{"formula": "bond-breaking step CH3CH2OH* → CH3CH2O* + hydrogen adatom on molybdenum (110) with a preadsorbed N(CH3)2 density of 4.5 nm⁻²", "case": "surface cell area 1.12 nm²", "xc": "rev-vdW-DF2", "remark": "this method missed its lab check on clean surfaces' barriers; the layer rearranges into a higher form than its reference, and a lower one may exist; it binds differently on the clean surface", "energy of the transition state less that on the clean surface, both relative to the gas [eV]": 0.63}
{"formula": "V_In near the HfO2/In-terminated InAs(001) interface", "case": "1.0 Å into the InAs from interface 2, the lower cation-terminated (001) face of InAs against HfO2, at a site bonded to 2 As + 2 O, Fermi level at the VBM of InAs, against tetragonal In", "xc": "r²SCAN", "remark": "one site in one model; includes a wider rearrangement of the stack; not checked against measurements", "formation energy (charge -2) [eV]": 4.11, "formation energy (charge -3) [eV]": 4.45}